Computed values

optPBE-vdW run on Hf3S3Se2Te in P3m1 finished: density of states within about 0.2 eV of the Fermi level = 0.198 states/eV per atom
PBEsol run on CHf₂N₄ in P3̄m1 finished: hole mass (harmonic mean over directions) = 1.341 m_e, shear modulus (Hill average) = 33.11 GPa, Young's modulus (Hill average) = 93.52 GPa, elastic constant C11 = 234.6 GPa, elastic constant C12 = 165.4 GPa
PBEsol run on HfScZr₃ in Cm, +2.4% biaxial strain in the (001) plane finished: volume = 22.6 Å³ per atom
HSE06 run on CdZn3TeS3 in Amm2 (remark: doubtful: it includes the strain energy of another functional's geometry) finished: energy of mixing from CdZn3S4 and CdZn3Te4 in the Amm2 structure = 84.47 meV/atom